{"compound": "Nb₂AuSn intermetallic", "space_group": "P4/mmm", "method": "DFT (r2SCAN)", "average atomic basin volume of niobium from Bader analysis [Å3]": 15.9, "average atomic basin volume of gold from Bader analysis [Å3]": 22.1, "average atomic basin volume of tin from Bader analysis [Å3]": 19.5}
{"compound": "Ba2PuNbO6", "space_group": "C2/m", "method": "DFT (r2SCAN)", "hole effective mass at 5° from the normal to the bc plane [m_0]": 9.4, "effective mass of holes in the b direction [m_0]": 20, "mh at 5° to [001] [m_0]": 22}